Computed values

Li$_{2}$TlInTe$_{4}$ (space group #82)
functional: r2SCAN+rVV10
m$_{e}$* (DOS): 0.78 m₀
effective density of states in the conduction band at 300 K: 1.7e+19 cm^-3
energy separation to the next conduction band: 0.85 eV
hole effective mass m$_{h}$*: 0.71 m₀
hole DOS effective mass: 1.0 m₀
VB effective density of states at 300 K: 2.6e+19 cm^-3

Ca3PdZn2 (space group Pnma)
functional: r2SCAN
g(E$_{F}$): 0.64 per eV per atom

Ni$_{3}$CuC (space group #221)
functional: r2SCAN
interband imaginary permittivity ε″ at 0.5 eV: 60
interband imaginary permittivity ε″ at 0.75 eV: 76
interband imaginary permittivity ε″ at 1 eV: 51
interband imaginary permittivity ε″ at 1.25 eV: 30
interband imaginary permittivity ε″ at 1.5 eV: 19
interband imaginary permittivity ε″ at 2 eV: 18

GdTc$_{4}$Ge$_{2}$ (space group #65), 155Gd Mössbauer spectrum
functional: r2SCAN
Gd IS (vs. SmPd$_{3}$ source): 0.58 mm/s
Gd Mössbauer quadrupole coupling constant e²qQ: -3.72 mm/s
principal EFG component V$_{zz}$ at the Gd site: -8.45 ×10²¹ V/m²
Gd quadrupolar asymmetry parameter η$_{Q}$: 0.15